Simulation summary

Compound & Symmetry & Theory & Remark & Magnetic moment per atom [Bohr magnetons per atom] \\
\hline
Mn1 O6 Sr2 Te1 & I4/m, #87 & r2SCAN & not the ground state & 0.50 \\